GaI2Br (P21/c) (anion: I) was studied in r²SCAN+D4, where its energy of hydrolysis to HI equals 0.08 eV per H₂O.